Computed values

| Formula | Symmetry | System | Functional | ΔE_sub [eV] |
|---|---|---|---|---|
| Sc5CSe4 | I4/m | Br_Se, 1 in 12 | GGA-PBEsol | 1.12 |